Computed values

HSE06 defect energies in mass action run on Al-doped 4H-SiC (10^20.3 cm⁻³) grown at 2200 °C with an anion share of 1 (remark: in holes, at the solubility limit) finished: log10 of the doping limit per cm³ = 19.38